Crystal & System & Method & Remark & Bader effective charge of ruthenium in the ground state [e] & Final-state Bader charge of Ru, including the core-hole charge [e] \\
\hline
Ru(0001) (clean surface) & surface Ru atom (bonded to H and 9 Ru, and to Si of the adsorbate; 0.1 Å above the adsorbate-free surface's top heavy atom; one of 2 alike) beside the adsorbed product of the step SiH3(NiPr2) → SiH3* + NiPr2*, adsorption density 0.99 nm⁻² & r2SCAN on r2SCAN+rVV10 geometries & the product may have lower forms & -0.08 & -0.36 \\